Calculated properties

- Ca2Cu3GaGe4 (P-4m2): r²SCAN (remark: metallic, and in good metals electrons carry most of the heat) bulk-to-shear modulus ratio 1.98, longitudinal wave velocity 4.87 km s⁻¹, transverse sound velocity 2.67 km s⁻¹, mean sound velocity v$_m$ 2.98 km s⁻¹, characteristic Debye temperature Θ 341 K, κ$_{ph}$,min 0.84 W/m·K
- BaPd6Sn4 (P-6m2): r²SCAN (remark: metallic, and in good metals electrons carry most of the heat) bulk-to-shear modulus ratio 4.53, longitudinal wave velocity 3.87 km s⁻¹, transverse sound velocity 1.60 km s⁻¹, mean sound velocity v$_m$ 1.81 km s⁻¹, characteristic Debye temperature Θ 198 K, κ$_{ph}$,min 0.53 W/m·K
- Mg-Pd-Ga compound MgPd$_2$Ga$_2$ (P4/mbm): r²SCAN (remark: metallic, and in good metals electrons carry most of the heat) bulk-to-shear modulus ratio 2.65, longitudinal wave velocity 4.88 km s⁻¹, transverse sound velocity 2.45 km s⁻¹, mean sound velocity v$_m$ 2.74 km s⁻¹, characteristic Debye temperature Θ 325 K, κ$_{ph}$,min 0.86 W/m·K
- AgCaSbTe$_3$ (P2$_1$/m): r2SCAN+rVV10 bulk-to-shear modulus ratio 2.36, longitudinal wave velocity 3.14 km s⁻¹, transverse sound velocity 1.63 km s⁻¹, mean sound velocity v$_m$ 1.83 km s⁻¹, characteristic Debye temperature Θ 175 K, κ$_{ph}$,min 0.37 W/m·K
- Nb-Zn-In compound NbZn$_2$In (P4/mmm): r²SCAN (remark: metallic, and in good metals electrons carry most of the heat) bulk-to-shear modulus ratio 1.63, longitudinal wave velocity 5.19 km s⁻¹, transverse sound velocity 3.01 km s⁻¹, mean sound velocity v$_m$ 3.34 km s⁻¹, characteristic Debye temperature Θ 390 K, κ$_{ph}$,min 0.96 W/m·K
- sodium iron trifluoride (Cmcm): r2SCAN+U bulk-to-shear modulus ratio 2.51, longitudinal wave velocity 5.20 km s⁻¹, transverse sound velocity 2.65 km s⁻¹, mean sound velocity v$_m$ 2.97 km s⁻¹, characteristic Debye temperature Θ 390 K, κ$_{ph}$,min 1.1 W/m·K
- Co-Ag-Al compound Co$_4$AgAl$_5$ (P4/mmm): r²SCAN (remark: metallic, and in good metals electrons carry most of the heat) bulk-to-shear modulus ratio 1.61, longitudinal wave velocity 6.66 km s⁻¹, transverse sound velocity 3.88 km s⁻¹, mean sound velocity v$_m$ 4.31 km s⁻¹, characteristic Debye temperature Θ 555 K, κ$_{ph}$,min 1.5 W/m·K
- manganese molybdenum selenide MnMoSe$_4$ (P-6m2): r2SCAN+rVV10 bulk-to-shear modulus ratio 1.60, longitudinal wave velocity 3.49 km s⁻¹, transverse sound velocity 2.04 km s⁻¹, mean sound velocity v$_m$ 2.26 km s⁻¹, characteristic Debye temperature Θ 245 K, κ$_{ph}$,min 0.56 W/m·K